Calculated properties

cobalt monoboride in Pnma, shear strain of +4.5% between the [001] and [010] directions
functional: MACE-MPA-0 (machine-learned potential)
lowest zone-centre optic mode frequency (negative when imaginary): 170.6 cm^-1